Task: estimate the PET-MAD, by classical dynamics at 300 K result for cubic nickel gallium silicide (Ni4GaSi7) (P-43m, cubic) (temperature: 1200).
Answer: coefficient of linear thermal expansion (CLTE) at 300 K from MD simulations using a universal machine-learning potential 13.4 10⁻⁶/K

Experiment gives VC (Fm-3m) a formation enthalpy of -105.1 kJ/mol (B1, 298 K).
Task: estimate the r2SCAN result for B1 VC.
Answer: formation enthalpy -0.5 eV/atom

Q: What does the study of adsorption in HSE06+D4 (starting from r2SCAN+rVV10's structures) give for the (110) face of tetragonal mercury aluminum sulfide (HgAl2S4) (I-42m, tetragonal) (slab: large)?
A: The CO adsorption energy (HSE06+D4) is -0.21 eV.

Q: What does r2SCAN+rVV10 give for triclinic NH4KC2O4·H2O (P-1, triclinic)?
A: The formation enthalpy is -1.1 eV/atom.

Task: estimate the r2SCAN result for Hf2Ge (I4/mcm).
Answer: bulk modulus 142 GPa

Q: What does PBEsol give for the (11-20) face of hexagonal Hf5Ge3B (P63/mcm, hexagonal)?
A: The specific surface energy is 2.1 J/m².

Task: estimate the r2SCAN+rVV10 result for rhombohedral strontium calcium lead sulfide (Sr4Ca3PbS8) (R-3m, rhombohedral).
Answer: volume 26 Å3/atom

Task: estimate the DD-RSH-CAM with spin-orbit coupling result for Ca3CdZnAs2S2 (R3m).
Answer: calculated DD-RSH-CAM Eg(min. direct) − Eg(fundamental) 0.23 eV

Task: estimate the r2SCAN result for orthorhombic scandium arsenide (Sc3As) (Cmcm, orthorhombic).
Answer: surface energy for the energetically favored orientation and termination 1.08 J/m² and electron work function for the energetically most favorable surface orientation and termination 2.44 eV

Q: What does r2SCAN give for the (001) face of monoclinic Na2Sr4(O2)5 (C2/m, monoclinic)?
A: The specific surface energy is 0.2 J/m².

Q: What does r2SCAN give for tetragonal NiPd3Be4 intermetallic (P4/mmm, tetragonal)?
A: The bulk modulus is 189 GPa.

Task: estimate the r2SCAN result for rhombohedral bismuth zirconium tungsten oxide (BiZr7W16O64) (R3, rhombohedral).
Answer: magnetic moment per atom 0.0 μ_B/atom

Q: What does r2SCAN give for TiTaMo (P3m1)?
A: The magnetic moment per atom is 0.0 μ_B/atom.

Q: What does r2SCANh give for Mg7Cd8SnSi16P32 (P2) (no spin)?
A: The ρ_calc is 3.24 g/cm³.

Task: estimate the HSE06+D3 result for orthorhombic CsBeSbSiTe2 (P2221, orthorhombic).
Answer: calculated band-gap energy 0.0 eV

Q: What does r2SCAN+rVV10 give for the (11-20) face of AlB2-type YB2?
A: The specific surface energy is 2.3 J/m².